Calculated properties

We ran DFT (r2SCAN) on hexagonal Y$_2$BiGaO$_5$(0001) (#187) and found that its surface energy γ is 0.90 J/m2.

We ran r2SCAN+rVV10 on tetragonal zinc germanium diarsenide(102) (#112) and found that its surface energy γ is 0.89 J/m2.